DFT results

Sn$_4$TiS$_4$Se$_6$ (space group P3m1)
functional: PET-OMat-S+D3(BJ) (machine-learned potential)
remark: without LO-TO splitting
highest Γ-point phonon frequency: 331 cm⁻¹

MoWCo3 (space group Cc)
functional: EAM (force field)
B$_0$: 260 GPa

Co$_3$GaAl$_2$ (space group I4/mmm), 67% unlike-species pairs, I4/mmm ordering
functional: SCAN
N(E) within ~0.4 eV of E$_F$: 0.494 states/eV per atom

ZrCo5 (space group F-43m)
functional: r2SCAN meta-GGA
formation energy: -0.13 eV per atom

LuTaN$_2$ (space group P6$_3$/mmc)
functional: r2SCAN meta-GGA
C$_{33}$: 551.5 GPa
C$_{44}$: 194.0 GPa
isotropic Poisson ratio (VRH): 0.216
longitudinal acoustic velocity (polycrystalline average): 6.215 km/s
transverse sound velocity v$_t$ of the polycrystalline aggregate: 3.742 km/s
Debye characteristic temperature from elastic data: 543.9 K

TaTiSi$_3$C$_5$ (space group Cm), -1% uniaxial deformation along [001]
functional: PET-OMAD-S (machine-learned potential)
volume per atom: 11.6 A^3/atom

Cs3Rb2CuSbAs (space group R3m)
functional: PET-OMat-S (machine-learned potential)
volume per atom: 41.1 A^3/atom

Sr$_2$PdPtAu$_2$Al$_4$ (space group Amm2), at the lattice parameters of Ca$_2$PdPtAu$_2$Al$_4$
functional: HSE06 hybrid DFT
calculated energy band gap: 0.00 eV

Ba$_2$Pt$_4$CuGe$_3$ (space group P-4m2), at the lattice parameters of Ba$_2$Au$_4$CuGe$_3$
functional: r2SCAN meta-GGA
mean NN distance: 2.774 Å
first-shell ⟨d⟩ at the Pt site: 2.629 Å

selenium monosulfide (SeS) (space group P1), under 3 GPa pressure
functional: r2SCAN+D3(BJ)
volume per atom: 22.2 A^3/atom

BiSeBr (space group P3m1)
functional: DFT-LDA
optical transition energy (median): 3.618 eV

Au$_2$InSn (space group P4/mmm)
functional: DFT-LDA
volume per atom: 20.1 A^3/atom